- Cs<sub>2</sub>Li<sub>2</sub>HfS<sub>4</sub> (cesium lithium hafnium sulfide) (P4<sub>2</sub>/mcm, tetragonal): DFT (r2SCAN) formation enthalpy -1.65 eV/atom